Computed values

We ran r2SCAN meta-GGA on a Rh interstitial defect in α-Al2O3 in R-3c (charge +3) and found that its Bader charge of one Al atom 3.7 Å from the defect center is 2.51 e.
We ran r2SCAN meta-GGA on a pair made of C on the N site and O on the N site in 2H-AlN (charge 0) and found that its Bader charge of one Al atom 1.2 Å from the defect center is 2.36 e, its Bader charge of one Al atom 2.1 Å from the defect center is 2.37 e, its average net Bader charge of 2 aluminum atoms at a distance of 2.5 Å from the defect centre is 2.41 e, its average net Bader charge of 2 aluminum atoms at a distance of 3.0 Å from the defect centre is 2.37 e, its Bader charge of one Al atom 3.3 Å from the defect center is 2.41 e and its Bader charge of one N atom 3.4 Å from the defect center is -2.40 e.